DFT results

* amorphous Si$_{4}$O$_{5}$N$_{2}$ network, one H2 molecule, solute at rest in its lowest-energy site in one amorphous cell, centred 2.83 Å from the nearest atom of the solute-free host, minimum solute–host separation r(H–O) = 2.67 Å: r2SCAN+rVV10 (remark: a learned potential made the glass) harmonic wavenumber of the guest with the glass held still (highest mode) 4350 cm-1, harmonic wavenumber of the guest with the glass held still (2nd highest mode) 410 cm-1, harmonic wavenumber of the guest with the glass held still (3rd highest mode) 360 cm-1, harmonic wavenumber of the guest with the glass held still (4th highest mode) 230 cm-1, harmonic wavenumber of the guest with the glass held still (5th highest mode) 220 cm-1, harmonic wavenumber of the guest with the glass held still (6th highest mode) 160 cm-1
* densified amorphous SiO2, one CH4 molecule, at one cell's lowest site, centred 2.68 Å from the nearest atom of the undisturbed glass, closest contact H to O 2.35 Å, at rest: r2SCAN+rVV10 (remark: the glass is a bond-switching model) harmonic wavenumber of the guest with the glass held still (highest mode) 3200 cm-1, harmonic wavenumber of the guest with the glass held still (2nd highest mode) 3180 cm-1, harmonic wavenumber of the guest with the glass held still (3rd highest mode) 3160 cm-1, harmonic wavenumber of the guest with the glass held still (4th highest mode) 3050 cm-1, harmonic wavenumber of the guest with the glass held still (5th highest mode) 1560 cm-1, harmonic wavenumber of the guest with the glass held still (6th highest mode) 1550 cm-1